DFT results

Calculations on AsCuGeTi (P4/nmm) with r2SCAN yield a principal EFG component Vzz at the As site of 9.53 ×10²¹ V/m², an electric field gradient asymmetry η at the arsenic nucleus of 0.00, an As quadrupolar coupling magnitude of 71.6 MHz and a position of the highest-frequency peak in the arsenic NQR spectrum of 35.8 MHz.

Calculations on Sr2MnAs2 (Ibam) with r2SCAN+rVV10 yield a hole effective mass along b of 0.80 m₀, a hole effective mass along a of 2.1 m₀ and a hole effective mass along the c axis of 3.1 m₀.

With r2SCAN, we obtain for B5NdO10Zn (P21/c) a Nd 5d PDOS per atom integrated over occupied states of 1.1, an occupied Nd 5d band centre relative to the VBM of -2.87 eV, a Zn 3d PDOS per atom integrated over occupied states of 10, an occupied Zn 3d band centre relative to the VBM of -3.96 eV, a B 2p PDOS per atom integrated over occupied states of 1.1 and an occupied B 2p band centre relative to the VBM of -5.21 eV.

With r2SCAN shifted to the HSE06 gap, we obtain for AuF6Pd (P-1) a refractive index at 589 nm in a direction 24° from the b axis of 2.33, a RI at 589 nm (52° from the c axis) of 2.70 and a RI at 589 nm (40° from the c axis) of 3.57.

Calculations on ordered Sr0.5Ca0.5AuGe (P-3m1) with r2SCAN yield a ρλ product along the least favorable axis of 46.3 ×10⁻¹⁶ Ω m² and a spin polarisation of the current of -10 %.

With r2SCAN+rVV10, we obtain for orthorhombic GeS2 (Fdd2) an electron effective mass for density of states calculations of 3.7 m₀, a Nc at 300 K of 1.8e+20 cm⁻³, an energy separation to the next conduction band of 0.06 eV, a mh* of 7.8 m₀, a mh* (DOS) of 9.4 m₀ and a valence-band effective DOS at 300 K of 7.2e+20 cm⁻³.

With r2SCAN+rVV10 shifted to the HSE06 gap, we obtain for As2Cs2KLu (Ibam) a refractive index na at 589 nm of 2.65, a refractive index at 589 nm for light polarized along b of 2.81 and a refractive index n in the crystallographic c direction at λ = 589 nm of 2.89.

Calculations on V(C4O4)(OH)·3H2O (P-1) with r2SCAN+U+rVV10 yield a shortest H–O bond length of 0.98 angstrom, a shortest C–O bond length of 1.24 angstrom and a shortest V–O bond length of 1.98 angstrom.

Calculations on TiSn(PO4)2 (P21/m) with HSE06 yield a calculated minimum direct energy gap of 3.09 eV, a calculated band gap in the presence of spin-orbit coupling of 3.01 eV and a calculated SOC-corrected minimum direct gap of 3.08 eV.

With r2SCAN, we obtain for AuPdSb2 (P-3m1) a bulk modulus B0 of 99 GPa.

With r2SCAN, we obtain for Ni2Si3Ti3 (Cmcm) a mean Bader basin volume V_Bader of Ti of 10.6 Å^3, a mean Bader basin volume V_Bader of Ni of 14.0 Å^3 and a mean Bader basin volume V_Bader of Si of 16.1 Å^3.

Calculations on MoH5C9O3F3 (P1) with HSE06 yield a calculated minimum direct energy gap of 4.13 eV and a calculated band gap in the presence of spin-orbit coupling of 4.13 eV.

Calculations on Pb2Rb2SSe2 (C2/m) with r2SCAN+rVV10 yield a volume per atom of 35.7 Å³/atom.

Calculations on K2Mg(H2P2O7)2·2H2O (P-1) with r2SCAN yield a me* of 0.53 m₀.

With r2SCAN, we obtain for omeiite (OsAs2) (Pnnm) a single-crystal elastic constant C11 of 357 GPa, a single-crystal elastic constant C12 of 113 GPa, a single-crystal elastic constant C13 of 118 GPa, a single-crystal elastic constant C22 of 450 GPa, a single-crystal elastic constant C23 of 48.0 GPa and a single-crystal elastic constant C33 of 289 GPa.

With r2SCAN+rVV10, we obtain for As2Ca2Mg (Cmc21) a shear modulus of elasticity of 31.7 GPa, a Young modulus of 78.1 GPa, a Poisson coefficient of 0.23, a crystallographic density Dx of 3.38 g/cc, a B of 46.5 GPa and a universal anisotropic index of 0.59.